At the r2SCAN+rVV10 level, double perovskite CuCs2SbBr6 shows a conduction-band effective mass of 0.28 m_0.